Simulation summary

surface of dried amorphous SiO$_2$, with exposed Si atoms under strain and 1.4 free OH per square nanometre, O atom (in Cl4MoO; bonded to Mo, and to Si of the surface) of reacted MoOCl4 (inserted into a surface Si-O bond), coverage 0.69 per nm² / PBEsol ΔSCF on r²SCAN+rVV10 geometries (remark: its lab check passed, but had no case like this; one small patch, and a learned potential made the glass; the surface is metastable, as it has a lower form; other products may be lower) / core-level O 1s binding energy (from the vacuum level of the adsorbate-free surface, calibrated to one measured line) 537.58 eV / core-level O 1s binding-energy shift (relative to the substrate's own line) -0.60 eV
hydroxylated α-Al2O3(0001), with 15.3 bridging OH per nm², surface O atom (bonded to H and 2 Al, and to Ru of the adsorbate; donating 2 H bonds to O; level with the adsorbate-free surface's top heavy atom; one of 2 alike) beside the adsorbed product of the step O-H* + Ru(EtCp)2 → O-Ru(EtCp)* + EtCpH, coverage 0.73 per nm² / r²SCAN ΔSCF on r²SCAN+rVV10 geometries (remark: its lab check passed, but had no case like this; the product may have lower forms) / core-level O 1s binding energy (from the vacuum level of the adsorbate-free surface, calibrated to one measured line) 535.59 eV / core-level O 1s binding-energy shift (relative to the substrate's own line) 1.35 eV / initial-state part of the O 1s shift (relative to the substrate's own line) 1.05 eV / final-state (screening) part of the O 1s shift (relative to the substrate's own line) 0.30 eV
monoclinic HfO$_2$($\bar{1}$11) hydroxylated to 2.3 bridged and 2.3 terminal OH groups/nm², surface O atom (bonded to H and 3 Hf; donating an H bond to Cl; 1.1 Å below the adsorbate-free surface's top heavy atom) beside reacted Si(nPr)Cl3 (split into C3H7Cl2Si (on Hf and O) and Cl (on Hf)), coverage 0.76 per nm² / HSE06 ΔSCF on r²SCAN+rVV10 geometries (remark: its lab check passed, but had no case like this; other products may be lower) / core-level O 1s binding energy (from the vacuum level of the adsorbate-free surface, calibrated to one measured line) 536.90 eV / core-level O 1s binding-energy shift (relative to the substrate's own line) 1.70 eV